Simulation summary

compound  space group  method  calculated widest band gap in the vicinity of the Fermi level [eV]  calculated E_LUMO − E_HOMO [eV]
Hg12S11I  No. 5  DFT (LDA)  0.890  0.000